amorphous 2:1:2 indium-gallium-zinc oxide, O atom (bonded to 3 In and 1 Zn at 2.03 to 2.41 Å), quenched, defect-free, sample ID 6; r2SCAN with semicore states (remark: such values missed their lab check; a learned potential made the glass); NQCC C_Q for ¹⁷O 2.16 MHz
Cu in Fm-3m, No. 225, brittle cleavage along a (100) sheet of As solutes occupying Cu lattice sites, Γ_As = 3.92 nm⁻² (1 per 4 primitive 2D cells), cell charge q = 0, cleaved between atomic planes spaced by 1.79 Å; r²SCAN; traction at a rigid opening displacement of 2.2 Å 3.86 GPa
an N vacancy near the interface of Si3N4 on the polar faces of GaN, 3.7 Å into the amorphous Si3N4 from interface 2, the N face, (000-1), of GaN against Si3N4, at a site bonded to 3 Si; HSE (remark: one site in one model; includes a wider rearrangement of the stack; the carrier is trapped on other atoms nearby; not converged with the cell's size; this method missed its lab check; includes rebonding); ΔQ (+1/0) 13.2 amu^½ Å
the reaction Ru(acac)2(CO)2* → Ru(acac)(CO)2* + acac* on Ru(10-15) precovered with 5.9 Si per nm², 1.69 nm² cell, acac: acetylacetonate; harmonic transition-state theory on r2SCAN+rVV10//rev-vdW-DF2 (remark: the same calculation in rev-vdW-DF2 missed its lab check on clean surfaces' barriers; DFT didn't follow the whole path; may be too fast, as any rise to the separated fragments isn't counted); log10 k_fwd (s⁻¹) at 200 °C 4.3; log10 k_fwd (s⁻¹) at 300 °C 5.9; log10 k_fwd (s⁻¹) at 400 °C 7.0; log₁₀ of the surface reaction probability per collision from the gas phase at 300 °C 0.0
α-quartz SiO2, complex of As on the Si site and Ga on the Si site, charge +1, spin 1/2, about C1 symmetry, nucleus: Si with 4 O at 1.60 to 1.63 Å, 3.85 Å from the atom with the most spin; HSE (remark: HSE06, which gave the structure, may spread the hole too far; the isotropic part lacks core polarization); weakest principal silicon-29 hyperfine coupling 1.95 MHz; ²⁹Si hyperfine parameter A2 (principal values ordered by magnitude) 3.16 MHz; ²⁹Si HF tensor principal value Aii (largest in magnitude) 3.23 MHz
AlInP2 in P-4m2, No. 115, Ta at an interstitial site; DD-RSH-CAM (remark: a lower state may be missing; spin-orbit coupling matters here, and is left out; less sure for a partly filled d or f shell; a charge may not be stable; this method missed its lab check); (0/-1) thermodynamic transition level above the valence band edge 2.27 eV; (0/-1) thermodynamic transition level below the conduction band edge 0.10 eV
single Sc adatom on freestanding monolayer graphene with a divacancy edged by 4 alternating N and O dopants; RPBE on r2SCAN+rVV10 geometries (remark: the same calculation in r2SCAN+rVV10 missed its lab check); adsorption energy at the most stable site, relative to the isolated atom (positive = bound) 4.18 eV; saddle-point energy for passing through, measured from the free-atom limit -3.45 eV; energy at the most stable site relative to an adatom on the pristine sheet -3.32 eV; relative energy of the pass-through transition state (zero: adatom on pristine sheet) -2.59 eV
HCOOH adsorbed on Mo(321) precovered with 6.3 Br per nm², 1.11 nm² cell; r2SCAN+rVV10//rev-vdW-DF2 (remark: the same calculation in rev-vdW-DF2 missed its lab check on clean surfaces); adsorption energy E_ads (negative = bound) -1.21 eV; change in adsorbate binding energy from the clean surface (positive = weakened, negative = strengthened) 0.84 eV
amorphous 1:3:2 indium-gallium-zinc oxide, O atom (bonded to 3 Ga; 1.80 Å from the defect) at an O vacancy (charge 0; the missing O was bonded to 3 Ga; nearest metals Ga at 1.6 Å, Ga at 2.5 Å, Zn at 2.6 Å, Ga at 2.6 Å and Ga at 3.3 Å); r²SCAN (remark: not checked against measurements; a learned potential made the glass; with the core hole its sign may differ); ΔEB(O 1s, initial state) with respect to the pristine-film O average 0.44 eV; ΔEB(O 1s, initial state) with respect to the same site in the defect-free cell -0.57 eV
In-Ga-O in the amorphous phase (In:Ga at. ratio 1:5), O atom (neighbours Ga at 1.85 Å (which has 4 O), Ga at 1.87 Å (4 O), In at 2.19 Å (6 O)), quenched, defect-free, sample ID 5; LAK ΔSCF on r2SCAN geometries (remark: not checked against measurements; a learned potential made the glass); ΔEB(O 1s) with respect to the pristine-film O average 0.12 eV
AlN in the NaCl (B1) structure containing 4.17% lithium and 8.33% hafnium on the metal sites, unstressed, disorder represented by a single Al42Hf4Li2N48 quasirandom cell; DFT-LDA (remark: the same calculation in r2SCAN+rVV10 missed its lab check); ΔE relative to wurtzite 132.2 meV per formula unit
diffusion of the interstitial N along the coincidence interface of Al3Sc(111) with N-terminated WC-type TaN(0001), matched at 1:4 surface cells, rotated by 0°, TaN strained by -1.6% and -1.6%; r²SCAN (remark: this method missed its lab check; an idealized interface); ΔE_seg (reference: same defect in bulk Al3Sc, negative = segregation favored) -0.34 eV
AlAs in F-43m, No. 216, Al PKA, single 24.8 eV recoil event, 4 As nearest neighbours, 144-atom supercell at 0 K, initial velocity ~3° from [111] and 3° from the vector to one of those neighbours, aimed to miss the As atom 2.5 Å ahead by 0.1 Å; r²SCAN (remark: not checked against measurements); excess potential energy ΔE_pot over the pristine lattice at the trajectory's highest-energy snapshot 20.17 eV
In-Ga-O in the amorphous phase (In:Ga at. ratio 3:1), In atom (bonded to 6 O at 2.05 to 2.62 Å), quenched, defect-free, sample ID 5; LAK on r2SCAN geometries (remark: such values missed their lab check, which had only other elements; a learned potential made the glass; the sign means little, as η is near 1); ¹¹⁵In quadrupolar coupling constant C_Q 282 MHz
θ-Al2O3 in C2/m, Hf on Al's site next to Mg on Al's site, charge +1, spin 1/2, on the Al site with 6 O at a mean 1.93 Å and the Al site with 6 O at a mean 1.93 Å, about C1 symmetry, nucleus: Al with 6 O at 1.87 to 1.96 Å, 1.96 Å from the atom with the most spin; DD-PBE0 on HSE06 geometries (remark: HSE06, which gave the structure, may spread the hole too far; the isotropic part lacks core polarization); isotropic component of the aluminum-27 hyperfine interaction -15.9 MHz; axial part b of the aluminum-27 hyperfine interaction (A∥ = A_iso + 2b) 1.18 MHz
short-circuited capacitor of tetragonal P4mm PbTiO3 (001) between a SrO-terminated SrRuO3(001) bottom electrode and an Al(001) top electrode, 17 cation planes thick, ending in TiO2, cubic perovskite SrRuO3 and fcc Al strained to fit the film, abrupt single-domain model, polarized away from the top interface, reached by spontaneous reversal from the opposite polarity, planes counted from the interface that the polarization points away from; r2SCAN+rVV10 (remark: not checked against measurements; an electrode reconstructed); layer-averaged cation Bader charge (cation layer 13) 2.28 e; layer-averaged cation Bader charge (cation layer 14) 1.43 e; layer-averaged cation Bader charge (cation layer 15) 2.28 e; layer-averaged cation Bader charge (cation layer 16) 1.42 e; layer-averaged cation Bader charge (cation layer 17) 2.25 e
fluorinated monoclinic HfO2(-111), with 18.3 F per nm², surface F atom (bonded to Hf, and to Al of the adsorbate; 0.1 Å above the adsorbate-free surface's top heavy atom; one of 2 alike) beside reacted AlHMe2 (split into CH3Al (on F) and CH4 (with no bond to the surface)), coverage 0.76 per nm²; r2SCAN ΔSCF on r2SCAN+rVV10 geometries (remark: its lab check passed, but had no case like this; the surface is metastable, as it has a lower form; other products may be lower); F 1s core ionization energy (relative to the vacuum level of the surface with no adsorbate, calibrated using one experimental peak) 693.87 eV
BN in F-43m, No. 216, Cl on the N site, charge state q = 0; HSE06 (partly with r2SCAN force constants) + T-matrix (remark: not checked against measurements; from a small supercell, whose images affect the defect strongly); lowest phonon resonance frequency (sharp or broad resonance) in the scattering phase shifts 11 THz
an O vacancy near the interface of SiO2 on Si(111), 2.5 Å into the amorphous SiO2 from interface 2, at a site bonded to 2 Si; HSE (remark: one site in one model; a metastable level; the carrier is trapped on other atoms nearby; its rebonding leaves an atom further out short of a bond; the defect moves or rebonds away from this site; this method missed its lab check; includes rebonding); optical (vertical) transition level ε_opt(+1→+2) above the valence band edge of Si 0.08 eV; E(q = +2, geometry of q = +1) − E(q = +2, relaxed geometry) 0.40 eV
reaction intermediate for Si–O bond cleavage by F⁻ in Si(OH)3-OSi(OH)2F (SiO2 cluster model) in aqueous solution, 3 further explicit waters, etchant at 1 mol/L, associative path; at this point: adduct; B3LYP-D4/C-PCM; Si–O distance to the leaving group 1.721 Å; interatomic distance between Si and F in the new bond 1.760 Å; angle between the newly bound group and the leaving group at the reaction center 179 °
wurtzite ZnO in P63mc, No. 186, complex of Al on the Zn site and Cu on the Zn site, charge 0, C1 symmetry, local vibrational mode: the highest of 7, mainly a stretch of O-Al; RPBE at r2SCAN's lattice (remark: its lab check passed, but had no case like this; the structure may be metastable in r2SCAN); harmonic wavenumber ν̃ 745 1/cm
CH dissociation (CH* → C* + H*) on Ir(111) with atomic nitrogen preadsorbed at 3.9 nm⁻², slab cell with a surface area of 1.03 nm²; harmonic transition-state theory on RPBE//rev-vdW-DF2; log10 k_fwd (s⁻¹) at 200 °C 0.3; log10 k_fwd (s⁻¹) at 300 °C 2.5; log10 k_fwd (s⁻¹) at 400 °C 4.2; lg(k_rev/s⁻¹) at 300 °C, site-normalised, unit coverages 8.7
a shorted capacitor of wurtzite Al0.67Sc0.33N (0001) between Ti-ended TiN(111) electrodes, 8 cation planes thick, ordered alloy with zigzag chains of the rarer cation, rock-salt TiN strained to fit the film, abrupt single-domain model, polarized from bottom to top, with one N moved from the film's outermost layer into the electrode at the top interface, one per 55 Å², neutral cell, planes counted from the interface that the polarization points away from; r2SCAN+rVV10 (remark: not checked against measurements; the electrode is strained by up to 5.6%); band shift ΔE in cation layer 7 (defective minus pristine, Fermi levels aligned) -0.43 eV; band shift ΔE in cation layer 8 (defective minus pristine, Fermi levels aligned) -0.39 eV
short-circuited Pt(110)/ZrO2(001)/Pt(110) capacitor with a monoclinic (P21/c) film, 8 cation planes thick, clamped to the polar phase's lattice, twofold axis a along the polar phase's long axis, fcc Pt strained to fit the film, abrupt single-domain model, at the wider of its two interfaces; r2SCAN+rVV10 (remark: not checked against measurements; the electrode is strained by up to 5.3%; an electrode reconstructed; the film reconstructed here); areal density of contacts between oxygen in the film and platinum in the electrode 7.5 per nm²; minimum O(film)–Pt(electrode) interatomic distance d_min 2.04 Å; mean contact distance between the film's oxygen and the electrode's platinum atoms 2.12 Å; areal density of contacts between zirconium in the film and platinum in the electrode 17.5 per nm²; minimum Zr(film)–Pt(electrode) interatomic distance d_min 2.68 Å; mean contact distance between the film's zirconium and the electrode's platinum atoms 3.17 Å
amorphous In-Zn oxide (In:Zn = 1:2), Zn atom (bonded to 4 O; 3.34 Å from the defect) at interstitial H (charge -1; as H on metal; nearest metals In at 1.8 Å, Zn at 1.9 Å, Zn at 2.1 Å, In at 2.9 Å and In at 2.9 Å); r²SCAN (remark: such values missed their lab check; a learned potential made the glass; usually not the lowest form at this charge; the sign means little, as η is near 1); electric quadrupole interaction constant C_Q(⁶⁷Zn) 13.5 MHz; asymmetry ηQ of the quadrupole coupling tensor 0.91
perovskite BaTiO3 where K substitutes for 4 Ba and Ta substitutes for 4 Ti, per 8 formula units, 1 SQS cell, stress = 0; HSE06 on r2SCAN+rVV10 geometries (remark: not checked against measurements); energy with respect to 0.5 BaTiO3 + 0.5 KTaO3 in their perovskite phases 55.3 meV per formula unit
CHCCHCHC adsorbed on η2-CuAl(001) terminated by Al and Cu (axes b < c < a); rev-vdW-DF2 (remark: this method missed its lab check); formation energy relative to CH4(g) and H2(g) 6.72 eV
the reaction SiH2I2* → SiH2I* + I* on Si-terminated C54-TiSi2(111) precovered with 8.8 Si per nm², 1.36 nm² cell; r2SCAN+rVV10//rev-vdW-DF2 (remark: the same calculation in rev-vdW-DF2 missed its lab check on clean surfaces' barriers); forward barrier Ea,fwd, referenced to the adsorbed reactant 0.46 eV; reverse barrier height, Eb,rev, from products at infinite separation on the surface 1.23 eV; apparent activation energy relative to the gas-phase reactant -0.08 eV
F dopant at the O site of amorphous In-Zn-O with cation ratio In:Zn = 2:1, charge +1, as a fluoride ion, with F bonded to Zn at 1.96 Å, In at 2.13 Å, Zn at 2.46 Å; r²SCAN (remark: a learned potential made the glass; a lower form exists); highest local vibrational mode frequency of the defect (harmonic, frozen host) 423 1/cm; Bader charge on that F atom -0.79 e
uncovered InP(110) surface, reaction N2H4 → NHNH2* + H* (dissociative adsorption), in-plane supercell area 1.47 nm²; r2SCAN+rVV10 (remark: not checked against measurements); ΔE_ads before reaction (negative if bound) -1.36 eV; reaction energy with the separated reactants as the zero of energy, to the product -0.70 eV; reaction energy relative to the separated reactants, product at the best site found -0.81 eV
the reaction CHNH* → HCN* + H* on Al/Ru-terminated RuAl(110); harmonic transition-state theory on optB88-vdW//rev-vdW-DF2 (remark: the same calculation in rev-vdW-DF2 missed its lab check on barriers); log10 k_fwd (s⁻¹) at 200 °C 1.7; log10 k_fwd (s⁻¹) at 300 °C 3.8; log10 k_fwd (s⁻¹) at 400 °C 5.2; lg(k_rev/s⁻¹) at 300 °C, site-normalised, unit coverages -0.1
MgZnO2 (Pmc21) with Mo on 6.25% of the Zn sites (1.3×10²¹ cm⁻³), ordered alloy, periodic array of neutral dopants, at the undoped r2SCAN lattice, site symmetry 1, no spin-orbit coupling; TASK on r2SCAN geometries (remark: not checked against measurements; another form is close in energy, and other methods may prefer it); calculated centre of the second-lowest majority-spin Mo d defect level in the gap relative to the valence-band edge 2.31 eV; calculated bottom of the second-lowest majority-spin Mo d level in the gap (above the valence band edge) 2.30 eV; calculated top of the second-lowest majority-spin Mo d level in the gap (above the valence band edge) 2.32 eV; filling of the second-lowest majority-spin Mo d level in the gap 100 %; share on Mo of the second-lowest majority-spin Mo d level in the gap 77 %